DFT results

At the r2SCAN+rVV10 level, H4 I3 N1 (Pnma) shows an energy above the hull (EAH) of 0.0 meV atom⁻¹, an E_coh of 2.70 eV atom⁻¹, a crystallographic density Dx of 3.97 g/cm3 and a heat of formation with spin-orbit effects included of -0.382 eV atom⁻¹. Measurements on it find a density of 3.749 g/cm³ (298 K) and a formation enthalpy of -216 kJ/mol (orthorhombic).

At the r2SCAN meta-GGA level, Co6 Nb5 Ti1 (Immm) shows an average QTAIM charge of Ti of 1.34 e, an average QTAIM charge of Nb of 0.81 e and an average QTAIM charge of Co of -0.90 e.

At the r2SCAN meta-GGA level, Ag3 O4 Ta1 (C2/c) shows a n(Ag 4d) per atom summed over filled states of 9.8, a VBM-referenced center of mass of the occupied Ag 4d partial DOS of -2.74 eV, a n(Ta 5d) per atom summed over filled states of 2.6, a VBM-referenced center of mass of the occupied Ta 5d partial DOS of -4.64 eV, a n(O 2p) per atom summed over filled states of 4.9 and a VBM-referenced center of mass of the occupied O 2p partial DOS of -3.86 eV.

According to r2SCAN+rVV10, CmI2Cl (C2/m) has an energy above the hull (EAH) of 57 meV atom⁻¹, an E_coh of 3.93 eV atom⁻¹, a crystallographic density Dx of 5.35 g/cm3, a total magnetization of 0.00 μB per formula unit and a heat of formation with spin-orbit effects included of -1.814 eV atom⁻¹.

According to r2SCAN meta-GGA, In2 Y3 Zn4 (C2/m) has an average QTAIM charge of Y of 1.58 e, an average QTAIM charge of Zn of -0.69 e and an average QTAIM charge of In of -1.00 e.

At the r2SCAN meta-GGA level, η-carbide-type Zr4Pt2O shows an interband contribution to ε2 at 3 eV of 15 and an interband contribution to ε2 at 5 eV of 9.4.

At the r2SCAN+rVV10 shifted to the HSE06 gap level, RbCl5 (Cm) shows an optical absorption edge at 1 μm⁻¹ (direct transitions only) of 3.88 eV, a computed blueshift of the absorption onset from the bandgap of 0.28 eV, an optical absorption edge at 10 μm⁻¹ (direct transitions only) of 4.24 eV, a direct contribution to the absorption coefficient at 589 nm of 0.00 per μm and an ideal PCE at 0.5 μm absorber thickness (direct transitions only) of 0.2 %.

At the r2SCAN meta-GGA level, As1 Hf1 Zr1 (P-62m) shows a n(Hf 5d) per atom summed over filled states of 3.2, a hafnium 5d band centre (filled states only, Fermi level at zero) of -2.71 eV, a n(Zr 4d) per atom summed over filled states of 3.2, a zirconium 4d band centre (filled states only, Fermi level at zero) of -2.30 eV, a n(As 4s) per atom summed over filled states of 1.4 and an arsenic 4s band centre (filled states only, Fermi level at zero) of -12.50 eV.

At the r2SCAN+U level, MnTi(SO4)3 (R3c) shows a second-order elastic constant C11 of 77.1 GPa, a second-order elastic constant C12 of 23.8 GPa, a second-order elastic constant C13 of 68.9 GPa, a second-order elastic constant C33 of 148 GPa, a second-order elastic constant C44 of 57.9 GPa and a second-order elastic constant C14 of -16.5 GPa.

According to r2SCAN+rVV10, Br6 Ra1 U1 (Cc) has an energy above the hull (EAH) of 47 meV atom⁻¹, an E_coh of 3.97 eV atom⁻¹, a crystallographic density Dx of 5.05 g/cm3 and a heat of formation with spin-orbit effects included of -1.899 eV atom⁻¹.

At the r2SCAN+rVV10 level, CrTc2O8 (C2/m) shows a shortest Tc–O bond length of 1.69 Å and a shortest Cr–O bond length of 1.93 Å.

According to r2SCAN meta-GGA, La1 Ni2 Si2 (I4/mmm) has an ε1 at 633 nm of 3.6 and an ε″(633 nm) of 12.

At the r2SCAN+rVV10 level, Ag2 Al1 Cl6 (C2/c) shows a principal component of the electric field gradient at the silver site of 7.47 ×10²¹ V/m², an electric field gradient asymmetry η at the silver nucleus of 0.34, a principal component of the electric field gradient at the aluminum site of -0.70 ×10²¹ V/m², an electric field gradient asymmetry η at the aluminum nucleus of 0.69, an absolute value of the nuclear quadrupole coupling constant of aluminum of 2.49 MHz and a highest ν_NQR(Al) of 0.694 MHz.

At the r2SCAN meta-GGA level, Co1 Mn1 Si2 (P4/mmm) shows a spectral reflectance R(λ) at 450 nm of 39 %, a spectral reflectance R(λ) at 550 nm of 45 %, a spectral reflectance R(λ) at 633 nm of 51 % and a spectral reflectance R(λ) at 650 nm of 51 %.

According to r2SCAN meta-GGA, SrGaTeO5 (C2/c) has a crystallographic density Dx of 5.36 g/cm3.

At the r2SCAN+U level, Cr1 Ga1 In2 O6 (R3) shows a Cr local moment of 2.45 Bohr magnetons.